alpha-gallium mononitride, defect pair of Ca incorporated on the Ga sublattice and the H interstitial, charge +1, spin 1/2, about C1 symmetry, nucleus: Ga with 4 N at 1.93 to 1.95 Å, 4.69 Å from the atom with the most spin by r2SCAN on HSE06 geometries (remark: the isotropic part lacks core polarization; in a test radical the isotropic part was over 25% off the all-electron value) => A_iso(⁶⁹Ga) -23.9 MHz, b(⁶⁹Ga) (axial hf term, A∥ = a + 2b) 3.08 MHz
β-gallium sesquioxide, defect pair of Cl incorporated on the O sublattice and Zn incorporated on the Ga sublattice, charge +1, spin 1/2, on the Ga site with 4 O at a mean 1.84 Å and the O site with 3 Ga at a mean 1.91 Å, about C1 symmetry, nucleus: Ga with 4 O at 1.82 to 1.90 Å, 1.9 Å from the atom with the most spin by r2SCAN on HSE06 geometries (remark: the isotropic part lacks core polarization; in a test radical the isotropic part was over 25% off the all-electron value) => A_iso(⁶⁹Ga) -58.6 MHz, b(⁶⁹Ga) (axial hf term, A∥ = a + 2b) -1.10 MHz